Relaxed structures from a DFT study of Co substituting for Al at the coincidence interface of Al-terminated θ-CuAl2(001) with TiN(001)

They can include metastable forms and reference structures, such as a clean host or a free molecule. Learned potentials proposed many of the starting structures, and made any amorphous part.

A slab (Al47CoCu24N32Ti32, net moment 2.4 μB), relaxed in r2SCAN with the first 28 atoms held:
136
Lattice="6.0007 6.0007 0 -6.0007 6.0007 0 0 0 34.26" pbc="T T F"
N 0.001 3.001 12.831
N -2.999 6.002 12.831
N 3.002 6.001 12.831
N 0.001 9.002 12.831
N 0.001 0.001 12.852
Ti 1.492 1.51 12.868
N -2.999 3.001 12.852
N 3.002 3.001 12.852
Ti -4.491 4.51 12.868
Ti -1.49 4.492 12.868
Ti 1.51 4.51 12.868
N 0.001 6.001 12.852
Ti -1.508 7.493 12.868
Ti 1.492 7.511 12.868
Ti 4.493 7.492 12.868
Ti -1.49 10.493 12.868
Cu 0.001 0.001 14.768
Cu -2.999 3.001 14.768
Cu 3.002 3.001 14.768
Cu 0.001 6.001 14.768
Al 0.996 2.006 15.966
Al -0.994 3.996 15.966
Al -3.994 5.006 15.966
Al 2.007 5.006 15.966
Al -2.004 6.997 15.966
Al 3.997 6.996 15.966
Al 0.996 8.007 15.966
Al -0.994 9.997 15.966
Co 1.504 4.524 4.742
N -1.499 1.501 6.489
N -4.499 4.502 6.499
N -1.513 4.501 6.512
N -4.499 7.489 6.512
N -1.499 7.502 6.49
N 1.502 7.517 6.514
N -1.484 10.502 6.512
Ti -0.028 2.971 6.607
N 1.502 4.498 6.621
Ti -0.027 6.031 6.6
Ti 3.032 6.032 6.604
Ti -2.97 8.974 6.604
Ti -3.011 3.013 6.657
Ti -5.988 5.99 6.657
Ti -3.011 5.99 6.656
Ti 0.013 9.014 6.656
N -3 3.002 8.643
N 0 3 8.619
Ti 1.501 4.503 8.621
N -5.999 6.001 8.642
N -2.999 6.001 8.63
N 0.001 6.003 8.63
N 3.003 6.003 8.619
N -2.998 9 8.631
N 0.002 9.002 8.63
Ti -1.5 1.501 8.672
Ti 1.502 1.529 8.658
Ti -4.498 4.502 8.675
Ti -1.471 4.502 8.656
Ti 4.474 4.501 8.657
Ti -1.499 7.5 8.67
Ti 1.501 7.473 8.657
Ti -5.994 5.996 10.75
Ti -3.003 5.998 10.743
Ti 0.006 9.006 10.743
N 1.5 1.502 10.804
Ti -3.004 3.006 10.751
Ti -0.006 2.994 10.751
N -4.498 4.503 10.806
N -1.498 4.5 10.803
N 1.504 4.503 10.796
Ti -0.005 6.008 10.764
Ti 3.008 6.008 10.751
N -1.5 7.5 10.801
N 1.5 7.505 10.804
N 4.5 7.5 10.801
Ti -2.993 8.996 10.763
N -1.496 10.5 10.804
Cu 0.001 0 17.173
Cu -2.999 3 17.176
Cu 3.002 3.001 17.173
Cu 0.002 6 17.176
Al -0.952 2.044 18.357
Al 0.954 3.953 18.357
Al -2.046 5.044 18.355
Al 3.961 5.038 18.357
Al -3.955 6.957 18.356
Al 2.043 6.959 18.36
Al -0.951 8.045 18.355
Al 0.953 9.956 18.356
Cu -2.999 3.001 19.568
Cu -5.999 6 19.566
Cu -0.001 5.999 19.568
Cu -2.999 8.998 19.567
Al 0.968 2.032 20.746
Al -0.956 3.956 20.748
Al -3.964 5.033 20.746
Al 2.035 5.034 20.744
Al -2.037 6.96 20.747
Al 3.964 6.962 20.74
Al -0.954 9.956 20.739
Al 0.963 8.035 20.76
Cu -2.995 2.999 21.955
Cu -0.004 5.995 21.958
Cu -2.996 8.998 21.954
Cu 0.002 11.996 21.952
Al -0.957 2.034 23.141
Al 0.966 3.958 23.145
Al 3.969 5.03 23.147
Al -2.036 5.033 23.166
Al -3.955 6.954 23.153
Al 2.044 6.953 23.154
Al -0.947 8.042 23.156
Al 0.956 9.944 23.151
Cu 0.003 11.986 24.346
Cu 0.017 5.993 24.362
Cu -2.988 8.995 24.35
Cu 3.004 8.984 24.356
Al 0.939 2.052 25.5
Al -0.957 3.952 25.532
Al -3.949 5.041 25.504
Al 2.076 5.035 25.49
Al -2.04 6.948 25.507
Al 3.965 6.922 25.48
Al 0.937 8.062 25.529
Al -1.013 10.008 25.619
Cu 0.012 0.026 26.788
Cu 2.965 2.981 26.792
Cu 0.021 6.02 26.832
Cu 2.976 8.99 26.821
Al 2.285 6.73 27.663
Al -0.946 2.065 27.775
Al 0.905 3.909 27.762
Al -2.067 5.07 27.782
Al -3.933 6.923 27.786
Al -0.943 8.099 27.762
Al 0.896 9.938 27.757

A slab (Al47CoCu24N32Ti32, net moment 2.4 μB), relaxed in r2SCAN with the first 28 atoms held:
136
Lattice="6.0007 6.0007 0 -6.0007 6.0007 0 0 0 34.26" pbc="T T F"
N 0.001 3.001 12.831
N -2.999 6.002 12.831
N 3.002 6.001 12.831
N 0.001 9.002 12.831
N 0.001 0.001 12.852
Ti 1.492 1.51 12.868
N -2.999 3.001 12.852
N 3.002 3.001 12.852
Ti -4.491 4.51 12.868
Ti -1.49 4.492 12.868
Ti 1.51 4.51 12.868
N 0.001 6.001 12.852
Ti -1.508 7.493 12.868
Ti 1.492 7.511 12.868
Ti 4.493 7.492 12.868
Ti -1.49 10.493 12.868
Cu 0.001 0.001 14.768
Cu -2.999 3.001 14.768
Cu 3.002 3.001 14.768
Cu 0.001 6.001 14.768
Al 0.996 2.006 15.966
Al -0.994 3.996 15.966
Al -3.994 5.006 15.966
Al 2.007 5.006 15.966
Al -2.004 6.997 15.966
Al 3.997 6.996 15.966
Al 0.996 8.007 15.966
Al -0.994 9.997 15.966
Co -1.503 10.362 4.72
N -1.499 1.511 6.51
N 1.502 1.503 6.487
N -4.482 4.502 6.517
N -1.499 4.501 6.499
N 1.483 4.503 6.518
N -1.499 7.479 6.524
N 1.501 7.504 6.484
Ti 2.962 2.965 6.602
N 4.501 4.511 6.551
Ti -5.957 6.041 6.62
Ti 2.954 6.045 6.622
Ti 0.048 8.961 6.605
Ti -2.982 3.016 6.66
Ti -0.017 3.017 6.658
Ti -2.98 5.983 6.66
Ti -0.017 5.984 6.662
N 0.002 0.001 8.635
N -2.998 3.001 8.645
N 0 3.002 8.633
N 3.001 3.001 8.631
N -2.997 6 8.634
N 0 6 8.646
N 3 6.002 8.623
N 0.003 9.001 8.619
Ti -1.498 10.498 8.613
Ti -1.498 4.502 8.677
Ti 1.531 4.496 8.662
Ti -4.497 7.503 8.663
Ti -1.501 7.535 8.659
Ti 1.497 7.502 8.663
Ti 4.503 7.475 8.666
Ti 1.473 10.502 8.663
Ti -0.004 3.005 10.744
Ti -2.995 5.996 10.746
Ti 2.995 6.009 10.748
Ti 0.009 8.996 10.75
Ti 0.004 0.004 10.756
N -1.5 1.5 10.803
N 1.5 1.502 10.8
Ti -2.995 3.004 10.752
Ti 2.998 2.998 10.76
N -4.497 4.503 10.803
N -1.497 4.5 10.808
N 1.502 4.503 10.803
Ti -0.002 5.998 10.755
N -1.501 7.499 10.802
N 1.5 7.504 10.8
N -1.497 10.5 10.793
Cu 0.001 0 17.173
Cu -2.999 3 17.176
Cu 3.002 3.001 17.174
Cu 0.002 6 17.177
Al -0.953 2.045 18.357
Al 0.954 3.954 18.357
Al -2.045 5.044 18.355
Al 3.961 5.039 18.357
Al -3.955 6.958 18.355
Al 2.043 6.959 18.359
Al -0.951 8.045 18.356
Al 0.953 9.955 18.355
Cu -2.999 3.002 19.568
Cu -5.999 6 19.566
Cu -0.001 6 19.569
Cu -2.999 8.999 19.568
Al 0.967 2.033 20.746
Al -0.956 3.957 20.748
Al -3.963 5.035 20.745
Al 2.036 5.035 20.744
Al -2.037 6.962 20.748
Al 3.964 6.963 20.742
Al -0.954 9.957 20.74
Al 0.963 8.036 20.759
Cu -2.995 3.001 21.955
Cu -0.003 5.996 21.957
Cu -2.996 8.999 21.954
Cu 0.002 11.997 21.952
Al -0.958 2.036 23.142
Al 0.966 3.959 23.145
Al 3.969 5.031 23.147
Al -2.035 5.034 23.166
Al -3.955 6.955 23.153
Al 2.045 6.955 23.154
Al -0.947 8.043 23.155
Al 0.956 9.945 23.151
Cu 0.003 11.988 24.347
Cu 0.017 5.995 24.361
Cu -2.988 8.997 24.35
Cu 3.005 8.986 24.357
Al 0.94 2.055 25.5
Al -0.956 3.954 25.532
Al -3.949 5.042 25.504
Al 2.077 5.037 25.49
Al -2.04 6.95 25.507
Al 3.965 6.924 25.481
Al 0.937 8.063 25.529
Al -1.012 10.01 25.619
Cu 0.014 0.028 26.789
Cu 2.965 2.983 26.792
Cu 0.021 6.022 26.831
Cu 2.977 8.991 26.822
Al 2.285 6.731 27.664
Al -0.943 2.069 27.774
Al 0.908 3.914 27.764
Al -2.067 5.072 27.782
Al -3.932 6.926 27.785
Al -0.943 8.101 27.762
Al 0.896 9.939 27.756
